β-silicon carbide, vacancy-P pair (V<sub>Si</sub>–P<sub>Si</sub>), 3C polytype, charge -1, spin 1, about Cs symmetry, nucleus: C with 3 Si at 1.82 to 1.83 Å, 3.32 Å from the atom with the most spin / HSE06 hybrid DFT / ¹³C isotropic hyperfine parameter a<sub>iso</sub> 65.3 MHz / dipolar ¹³C hyperfine coupling constant T (A∥ = a<sub>iso</sub> + 2T) 22.5 MHz / N↑ − N↓ in the atom's Voronoi cell 0.516 electrons / atomic s spin population ρ<sub>s</sub> (PAW sphere) 0.027 electrons / p-orbital spin population in the atom's PAW sphere 0.259 electrons
cubic diamond (carbon), substitutional Au (Au<sub>C</sub>), charge 0, spin 3/2, about Td symmetry, nucleus: C with 3 C at 1.49 Å and 1 Au at 1.91 Å, 1.91 Å from the atom with the most spin, mean of 4 alike / PBEsol on HSE06 geometries / ¹³C isotropic hyperfine parameter a<sub>iso</sub> 8.28 MHz / dipolar ¹³C hyperfine coupling constant T (A∥ = a<sub>iso</sub> + 2T) 13.4 MHz / N↑ − N↓ in the atom's Voronoi cell 0.343 electrons
alpha-aluminium oxide, Ge-C pair (Ge<sub>Al</sub>–C<sub>Al</sub>), charge +1, spin 1/2, about C3 symmetry, nucleus: C with 3 O at 1.39 Å, part of the defect and with the most spin / DD-PBE0 on HSE06 geometries / ¹³C isotropic hyperfine parameter a<sub>iso</sub> 392 MHz / dipolar ¹³C hyperfine coupling constant T (A∥ = a<sub>iso</sub> + 2T) 81.1 MHz / N↑ − N↓ in the atom's Voronoi cell 0.685 electrons
β-gallia, Mg-C pair (Mg<sub>Ga</sub>–C<sub>O</sub>), charge 0, spin 1/2, on the O site with 3 Ga at a mean 1.91 Å and the Ga site with 6 O at a mean 2.00 Å, about C1 symmetry, nucleus: C with 1 O at 1.42 Å and 2 Ga at 1.93 to 2.02 Å, part of the defect and with the most spin / PBEsol on HSE06 geometries / ¹³C isotropic hyperfine parameter a<sub>iso</sub> 72.3 MHz / dipolar ¹³C hyperfine coupling constant T (A∥ = a<sub>iso</sub> + 2T) 60.5 MHz / N↑ − N↓ in the atom's Voronoi cell 0.651 electrons